First-principles data

We ran r2SCAN+rVV10 on Ag2Ga2TeSe3 [C2, No. 5] and found that its NN Ga–Se separation is 2.42 Å, its NN Ga–Te separation is 2.60 Å and its NN Ag–Se separation is 2.63 Å.
We ran r²SCAN on CaY2O4 [Cmcm] and found that its NN Y–O separation is 2.20 Å and its NN Ca–O separation is 2.29 Å.
We ran r²SCAN on KReF8 [P4/nmm, No. 129] and found that its NN Re–F separation is 1.89 Å and its NN K–F separation is 2.86 Å.
When MnTa2O6 [Pbcn] is calculated with r2SCAN+U, the NN Ta–O separation is 1.81 Å and the NN Mn–O separation is 2.15 Å.
When Mg3ReH7 [P63/mmc, No. 194] is calculated with r²SCAN, the NN Re–H separation is 1.75 Å and the NN Mg–H separation is 1.91 Å.
We ran r²SCAN on Sr2MnZrS5 [Cmc21, No. 36] and found that its NN Mn–S separation is 2.32 Å, its NN Zr–S separation is 2.50 Å and its NN Sr–S separation is 2.94 Å.
When Sr2ZnGe2OS6 [P-421m, No. 113] is calculated with r²SCAN, the NN Ge–O separation is 1.84 Å, the NN Ge–S separation is 2.15 Å, the NN Zn–S separation is 2.32 Å and the NN Sr–O separation is 2.84 Å.
When LaNiTeO6 [C2, No. 5] is calculated with r2SCAN+U, the NN Ni–O separation is 1.88 Å, the NN Te–O separation is 1.90 Å and the NN La–O separation is 2.43 Å.
When Mg3V2O8 [R-3m, No. 166] is calculated with r²SCAN, the NN V–O separation is 1.70 Å and the NN Mg–O separation is 2.03 Å.
We ran r²SCAN on Li2Ta4O11 [R-3c] and found that its NN Ta–O separation is 1.96 Å and its NN Li–O separation is 1.99 Å.
We ran r²SCAN on Tl6TeO6 [R-3, No. 148] and found that its NN Te–O separation is 1.95 Å and its NN Tl–O separation is 2.47 Å.
We ran r²SCAN on x-Ca2SiO4 [P21/c, No. 14] and found that its NN Si–O separation is 1.62 Å and its NN Ca–O separation is 2.21 Å.